Crystal	Symmetry	Case	Theory	Average high-frequency dielectric constant	Static refractive index n(0) averaged over directions
Sn3Si2GeS12	P2	at 2.5 GPa	GGA-PBE	7.181	2.680